First-principles data

When O3 adsorbed on Ir(211) precovered with 1.6 hfac per nm² (1.82 nm² cell, hfac: hexafluoroacetylacetonate) is calculated with RPBE//rev-vdW-DF2 (remark: the same calculation in rev-vdW-DF2 missed its lab check on clean surfaces; an adsorbed state may be short-lived; only a state on top of the layer, and a chemisorbed one may have been missed; it may split as it lands), the chemisorption or physisorption energy (negative if bound) is 0.09 eV.
When a surface Hf atom (bonded to 5 O, and to O of the adsorbate; 1.4 Å below the adsorbate-free surface's top heavy atom) beside reacted CoCp(CO)2 (turned into C7H7CoNO2 (with NH2 from the slab, on Hf)) on aminated m-HfO2(001) (3.8 μ-NH2 nm⁻², 3.8 μ-OH nm⁻²) (adsorbate coverage of 0.95 per nm²) is calculated with r²SCAN+rVV10 (remark: the surface is metastable, as it has a lower form; other products may be lower), the distance from Hf to its nearest bonded O neighbour is 1.97 angstrom, the maximum bond distance r_max(Hf–O) is 2.17 angstrom and the Hf–O bond length to the adsorbate is 2.20 angstrom.
When Mg on Mo's site in free-standing monolayer 2H-MoSe2 is calculated with HSE06 hybrid DFT (remark: the spin is unsure; such sites, shapes and spins missed their lab check), the net spin magnetic moment (q = 0) is 2 μ_B and the net spin magnetic moment (q = -1) is 3 μ_B.
We ran ωB97M-V/SMD//B3LYP-D4 on the oxidation of the Si–C bond of the SiC or SiCO cluster model Si(OH)2F–CH2SiH3 by CH₃C(O)OOH (aq) (3 additional explicit water molecules, 1 M etchant, stepwise oxidation) (remark: this method missed its lab check; probably too high, as this functional overestimates saddles with a long O-O bond) and found that its gas-phase electronic term ΔE‡_gas of the Gibbs energy of activation at 25 °C is 79.3 kJ/mol, its continuum solvation contribution to ΔG‡ at 25 °C is 2.9 kJ/mol, its ZPE correction to the activation free energy at 25 °C is 8.4 kJ/mol, its thermal correction to ΔH‡ at 25 °C (ZPE not included) is -4.8 kJ/mol and its entropic barrier −TΔS‡ at 25 °C is 65.5 kJ/mol.
When an In atom (bonded to 5 O and 1 H; to 6 O without the defect; 1.96 Å from the defect) at an O vacancy holding one H (charge -1; as H on metal; the missing O was bonded to 3 In; nearest metals In at 1.9 Å, In at 2.0 Å, In at 3.4 Å, In at 3.5 Å and Zn at 3.5 Å) in amorphous In-Zn oxide (In:Zn = 5:1) is calculated with LAK on r²SCAN geometries (remark: such values missed their lab check, which had only other elements; a learned potential made the glass; it may ionize in a larger cell; metals trap two of the electrons, and in HSE06 such forms are almost never as stable as charge +1), the nuclear quadrupole interaction constant C_Q(¹¹⁵In) is -106 MHz.
We ran RPBE//r²SCAN+rVV10 on the reaction AlCH3(g) + H* → AlH(CH3)* (insertion in a surface bond) at a surface C atom at a step's edge on H-covered 4H-SiC(0001) surface with steps one bilayer high (surface cell area 2.62 nm²) (remark: not checked against measurements; a barrierless path may exist) and found that its activation energy with respect to the adsorbed reactant is 1.23 eV, its apparent barrier referenced to separated reactants is 1.26 eV, its reverse barrier is 1.93 eV and its overall kinetic barrier (largest cumulative energy climb between any state and a later one) is 1.26 eV.
We ran r2SCAN meta-GGA on an O atom (neighbours Ga at 1.80 Å (which has 4 O), In at 2.02 Å (6 O), In at 2.22 Å (7 O)) in amorphous indium-gallium oxide (1:2 In:Ga) (pristine structure from quench run 7) (remark: not checked against measurements; a learned potential made the glass) and found that its O 1s binding energy shift without final-state effects, relative to the O average in the defect-free film is -0.59 eV.
We ran r2SCAN meta-GGA on a Zn atom (bonded to 3 O and 1 H; to 4 O without the defect; 1.74 Å from the defect) at an O vacancy holding one H (charge +1; as H on metal; the missing O was bonded to 1 In, 1 Ga and 1 Zn; nearest metals Ga at 1.7 Å, Zn at 1.8 Å, In at 2.3 Å, Zn at 3.4 Å and In at 3.5 Å) in amorphous phase of In-Ga-Zn-O with 5:1:3 cation stoichiometry (remark: not checked against measurements; a learned potential made the glass; without the cell's charged background, about 0.2 eV higher per unit of positive charge; with the core hole its sign may differ) and found that its Zn 1s binding energy shift without final-state effects, relative to the Zn average in the defect-free film is 0.93 eV and its Zn 1s binding energy shift without final-state effects, relative to the same atom in the absence of the defect is 1.00 eV.